Computed values

Compound; Symmetry; Case; Functional; Result
monoclinic SnNiPd; P21/m; -; PET-OMat-S (machine-learned potential); incompressibility 126 GPa
orthorhombic Ge2STe; Pmc21; freestanding sheet, 1 layer; LDA; electron affinity χ 3.71 eV